Calculated properties

Crystal & Space group & Case & Theory & Remark & Result \\
\hline
Ru diffusion along the coincidence interface of Cu(111) with Ti(0001) & - & matched at 4:3 surface cells, rotated by 30°, Ti strained by -0.6% and -0.6% & DFT (r2SCAN) & this method missed its lab check; an idealized interface; metastable, as the host can rebuild around the defect & energy of the pair of substitutional Ru and a vacancy on Cu sites above the most stable state of Ru there 0.47 eV \\
O vacancy with added N near the amorphous HfO$_2$/amorphous In$_3$GaZn$_2$O$_8$ interface & - & in the amorphous In$_3$GaZn$_2$O$_8$, 0.5 Å away from interface 2 & TASK & one site in one model; the glass itself may hold the carrier; the defect moves or rebonds away from this site; the same calculation in HSE06 missed its lab check & transition level above valence band of amorphous In3GaZn2O8 (+5/+1) 0.70 eV \\
bare 4H-SiC(11-20) & - & recoil ejection of C from the surface, 17.77 eV C recoil perpendicular to and away from the surface, site 1.56 Å below the outermost atom, 4 C–Si surface bonds, cell area 1.07 nm², 0 K, one run & r²SCAN molecular dynamics & - & kinetic energy of the C along the normal (at 3.26 fs) 15.01 eV; kinetic energy of the C along the normal (at 6.99 fs) 9.49 eV; kinetic energy of the C along the normal (at 11.15 fs) 6.13 eV; kinetic energy of the C along the normal (at 16.76 fs) 4.21 eV; kinetic energy of the C along the normal (at 23.16 fs) 3.54 eV; kinetic energy of the C along the normal (at 29.9 fs) 3.35 eV \\
InAl$_3$As$_4$ & #215 & Cr replacing In (Cr$_{In}$), alloy with an ordered atomic arrangement & DD-RSH-CAM & less sure for a partly filled d or f shell; a charge may not be stable; this method missed its lab check & transition level above valence band (+1/0) 0.06 eV; transition level below conduction band (+1/0) 2.20 eV \\
gaseous GeF(NH2)2 & - & name: diamidofluorogermanium & binary-encounter-Bethe (BEB) theory on G0W0 levels//ωB97X-D3(BJ) & not checked against measurements & total electron-impact ionization cross section at 70 eV 9.82 Å²; total electron-impact ionization cross section at 100 eV 9.75 Å²; total electron-impact ionization cross section at 200 eV 7.99 Å²; total electron-impact ionization cross section at 500 eV 4.82 Å²; total electron-impact ionization cross section at 1000 eV 2.95 Å² \\
wet-etch step in which aqueous NH$_2$OH, reacting through its O, breaks the Hf-O bond of Hf(OH)$_3$-OHf(OH)$_3$ (cluster model for HfO$_2$) & - & 3 additional explicit waters, etchant concentration 1 mol/L, via initial coordination of the entering group to the metal & ωB97M-V/SMD//B3LYP-D4 & this method missed its lab check; the metal has fewer neighbors than in many solids, so may react far more easily than its film; the metal may hold too few waters; ωB97M-V's barriers on metals are below measured ones; forms with a further bridge, which can be much lower, were left out & Gibbs energy barrier at 25 °C (largest rise from the reactants or any minimum reached first) 56.6 kJ/mol; log10 of the Eyring rate per bond in s⁻¹ (25 °C, 1 mol/L of etchant) 2.9 \\
low-density amorphous InGaZnO$_4$ (5.24 g/cm³) & - & O atom (neighbours Ga at 1.75 Å (which has 3 O), Ga at 1.90 Å (4 O), Zn at 1.96 Å (4 O); 2.95 Å from the defect) at an O vacancy (charge +2; the missing O was bonded to 2 In and 1 Ga; nearest metals In at 2.4 Å, Ga at 2.5 Å, In at 2.6 Å, Ga at 3.2 Å and In at 3.4 Å), 1 eV broadening, energies calibrated against the measured ZnO peak & r²SCAN with half a core hole & not checked against measurements; a learned potential made the glass & peak cross-section of the O K-edge absorption (1st of 2 peaks) 0.86 Mb; peak cross-section of the O K-edge absorption (2nd of 2 peaks) 1.12 Mb \\
Ge-O bond breaking by HF(aq) plus H$_3$O⁺(aq) in SiGe modeled as a GeH(SiH$_3$)$_2$-OH cluster & - & 1 M pre-complexed etchant, +3 explicit H2O, associative route & PBE0-D3(BJ)/SMD//B3LYP-D4 & this method missed its lab check & Gibbs energy of the first transition state relative to the separated reactants (Ge-F forms and H transfer, 25 °C) 16.7 kJ/mol; Gibbs energy of the intermediate relative to the separated reactants (adduct, 25 °C) 10.4 kJ/mol; Gibbs energy of the product complex relative to the separated reactants (25 °C) 6.8 kJ/mol \\
glassy Zn$_2$SiO$_4$ & - & reaction Si-O + H2 → Si-H + H-O of one molecule with one Si-O bond, one representative site: d(Si–O) = 1.6 Å, attacked Si neighbors 4 O, leaving O neighbors 1 Si + 2 Zn, ∠Si–O–X = 96°, 149° from this bond & transition-state theory on r²SCAN+rVV10 & not checked against measurements; a learned potential made the glass; other bonds change too; reducing the cations instead may be far more favourable; the attacked bond doesn't fully break; no tunnelling or back reaction & log10 of the prefactor in s⁻¹ (including the zero-point term, 25 °C) 13.0; log10 of the prefactor in s⁻¹ (including the zero-point term, 400 °C) 12.6; log10 of the prefactor in s⁻¹ (including the zero-point term, 900 °C) 12.4 \\
clean (001)-oriented C54 TiSi$_2$ surface & - & surface Ti atom (bonded to 8 Si, and to O and C of the adsorbate; 0.1 Å above the adsorbate-free surface's top heavy atom) beside reacted Co(CO)3(NO) (split into C3CoO3 (on Si and Ti), N (on Si and Ti) and O (on Si and Ti)), areal coverage of 0.64 per square nanometer & r²SCAN on r²SCAN+rVV10 geometries & the thin slab distorts; the surface is metastable, as it has a lower form; other products may be lower & Bader charge of Ti (ground state) 1.36 e; Bader charge of Ti (with the core hole, counting its charge) 0.96 e \\
rhombohedral perovskite LaAlO$_3$ & - & Pd interstitial (Pd$_{i}$) & r²SCAN with HSE06 band edges & a lower state may be missing; a further charge may be stable & highest stable charge 2 e; lowest stable charge 0.00 e \\
oxygen vacancy in 1:2:4 amorphous Al-Sn-Zn oxide (Al:Sn:Zn cation ratio) & - & site average & HSE06 (relaxed in HSE06) + transition-state theory with r²SCAN prefactors & a learned potential made the glass; not checked against measurements & log10 of the lowest-barrier hop's rate per second (charge +2, the vacancy moves, at 100 °C) 4.3; log10 of the lowest-barrier hop's rate per second (charge +2, the vacancy moves, at 250 °C) 6.8; log10 of the lowest-barrier hop's rate per second (charge +2, the vacancy moves, at 400 °C) 8.2 \\